Simulation summary

Calculations on the gas-phase reaction SbCl3(PMe3) → SbCl3 + PMe3 with r²SCAN-D4//PBE0-D3(BJ) (remark: not checked against measurements) yield a bond dissociation enthalpy at 298 K of 69.5 kJ/mol.
With r²SCAN-D4//PBE0-D3(BJ), we obtain for the gas-phase reaction ZnMe(acac) → ZnMe + acac (acac: acetylacetonato) (remark: not checked against measurements) a bond dissociation enthalpy at 298 K of 400.1 kJ/mol.
With ωB97M-V//PBE0-D3(BJ), we obtain for the gas-phase reaction Si(tBu)(NMe2)3 → Si(NMe2)3 + tBu a bond dissociation enthalpy at 298 K of 342.1 kJ/mol, a Gibbs energy of reaction at 298 K and 1 bar of 274 kJ/mol, a Gibbs energy of reaction at 500 K and 1 bar of 229 kJ/mol and a Gibbs energy of reaction at 700 K and 1 bar of 185 kJ/mol.
Calculations on the gas-phase reaction Mg(vinyl)Cl → MgCl + vinyl with r²SCAN-D4//PBE0-D3(BJ) (remark: not checked against measurements) yield a bond dissociation enthalpy at 298 K of 268.3 kJ/mol.